the reaction MoO2I2* → MoOI2* + O* on Mo(110) precovered with 10.7 H per nm² (1.12 nm² cell) was studied in harmonic transition-state theory on RPBE//rev-vdW-DF2 (remark: may be too fast, as any rise to the separated fragments isn't counted), where its log10 of the reactive sticking probability at 300 °C, assuming no blocking by the layer equals 0.0.
Within harmonic transition-state theory on RPBE//rev-vdW-DF2, the dissociation of adsorbed BH3 into adsorbed BH2 and H on B-precovered Ru(0001) (23.6 B atoms per nm²) (1.02 nm² surface supercell) (remark: the layer has a lower arrangement that the search missed; the saddle has no imaginary mode on a rigid slab; counts from the reactant's rearranged layer; the top may be too high, as its layer is in a higher form than the reactant's; the search may have missed a lower arrangement of the layer) is found to have a log10 of the reactive sticking coefficient at 300 °C of 0.0.
bond cleavage in HCOOH* to yield CHOH* and O* on Rh(211) with an acetylacetonate adlayer of 1.7 ligands nm⁻² (1.78 nm² cell, acac: acetylacetonate) was studied in harmonic transition-state theory on RPBE//rev-vdW-DF2 (remark: any barrier to entering the layer is left out), where its log10 of the reactive sticking probability at 300 °C, assuming no blocking by the layer equals -12.5.
Within harmonic transition-state theory on optB88-vdW//rev-vdW-DF2, the dissociation of adsorbed IrF6 into adsorbed IrF5 and F on Al-precovered Ir(211) (3.7 Al atoms per nm²) (1.09 nm² surface supercell) (remark: the same calculation in rev-vdW-DF2 missed its lab check on clean surfaces' barriers; the surface itself rearranges; may be too fast, as any rise to the separated fragments isn't counted) is found to have a log10 of the reactive sticking coefficient at 300 °C of 0.0.